Computed values

Task: estimate the rev-vdW-DF2 result for CH4 on CH3-precovered Rh(111) (6.0 CH3/nm²) (surface cell area 1.01 nm²) (remark: the search may have missed a lower arrangement of the layer).
Answer: net Bader charge on the adsorbate -0.02 e, work function change on adsorption 0.01 eV and highest harmonic wavenumber of the adsorbate 3047 cm-1

Task: estimate the rev-vdW-DF2 result for Ru(CH2CHCHCH2)(PhEt) adsorbed on Ru(0001) precovered with 10.1 H per nm² (1.59 nm² cell, PhEt: ethylbenzene) (remark: the search may have missed a lower arrangement of the layer).
Answer: net Bader charge on the adsorbate -0.28 e, work function change on adsorption -1.12 eV and highest harmonic wavenumber of the adsorbate 3115 cm-1

Q: What does rev-vdW-DF2 give for Mo(C2H5)Cp2Cl adsorbed on Mo(110) (remark: some starts fell apart, so it may be short-lived)?
A: The net Bader charge on the adsorbate is -2.59 e, the work function change on adsorption (one adsorbate per 1.75 nm²) is -1.08 eV and the highest harmonic wavenumber of the adsorbate is 3091 cm-1.

Q: What does r²SCAN+rVV10 give for InEt3 adsorbed on α-cristobalite SiO2(101) with 4.9 single silanols per nm² (not dissociated, surface concentration 0.61E14 cm-2)?
A: The net Bader charge on the adsorbate is 0.01 e and the vacuum level shift on adsorption is -0.02 eV.